DFT results

Nb3WMo4 [P4/mmm], Ta substituting for Mo (8-fold site), 25% Ta by r2SCAN+SOC → DOS within ~0.4 eV of E_F 0.703 states/eV per atom
Y3As2Bi (10-10) surface [P-3m1, no. 164], t_film = 10.7 Å by SevenNet-0 (machine-learned potential) → surface energy γ 1.3 J m-2
BaMnS2O8 [P321, no. 150], neutral O monovacancy (V_O) (3-fold site), 36-atom supercell by HISS (remark: doubtful: the cells may differ in a second way, such as a distortion that only some of them made, so their differences needn't come from the stated change) → calculated largest energy gap near the Fermi level 6.904 eV, calculated occupied-unoccupied gap 6.904 eV
Y2NiN2 [I4/mmm, no. 139] by DFT (PBEsol) → average volume per atom 14 Å³/atom